DFT results

HSE06+D3(BJ) gives a sheet of Zr3Ti2S10 (C2/m) (1 layer) a conduction band minimum below the vacuum level of 5.38 eV.

HSE predicts that the (100) surface of Zn4O3S (I-42m, tetragonal) (d_slab = 9.6 Å) has a conduction band minimum below the vacuum level of 3.95 eV.

DFT-LDA predicts that the (110) surface of In2AlP3 (Cmc21, orthorhombic) (d_slab = 4.0 Å) has a conduction band minimum below the vacuum level of 3.74 eV.

HSE gives the (001) surface of Li3Ba2NbN4 (C2/c) (14.3 Å film) a conduction band minimum below the vacuum level of 1.09 eV.

HSE predicts that the (100) surface of La2Fe2O3S2 (I4/mmm, tetragonal) (d_slab = 5.9 Å) (remark: doubtful) has a conduction band minimum below the vacuum level of 2.55 eV.

HSE gives a sheet of BiSbSeTe2 (remark: doubtful) a conduction band minimum below the vacuum level of 4.33 eV.

HISS predicts that the (001) surface of potassium tetrahydridoborate (KBH4) (P42/nmc, tetragonal) (d_slab = 13.0 Å) has a conduction band minimum below the vacuum level of 0.60 eV.

r²SCAN gives the (11-20) surface of NaBeP (P-6m2) (3.7 Å film) a conduction band minimum below the vacuum level of 1.96 eV.